Ca2Bi (I4/mmm), element: F by DFT (r2SCAN) → theoretical bandgap of the F-filled structure 1.52 eV